Computed values

[HSEsol] InGaZnO₄ (indium gallium zinc oxide) in P2/m, Zn vacancy adjacent to W at the In position, with its cations ordered, in its lowest form at each charge (remark: not checked against measurements): lowest of the three principal elastic dipole components, charge +1, Fermi level pinned to the VBM (positive = lattice dilation) = -9.4 eV, middle eigenvalue of the elastic dipole tensor, charge state +1, E_F at the valence band maximum (positive for lattice expansion) = -2.8 eV, largest principal value of the elastic dipole tensor in charge state +1 with the Fermi level at the VBM (positive for lattice expansion) = -1.3 eV